{"formula": "ordered Sn0.375Si0.625", "sg": "P3m1", "xc": "PET-OMat-S (machine-learned potential)", "bulk elastic modulus [GPa]": 57}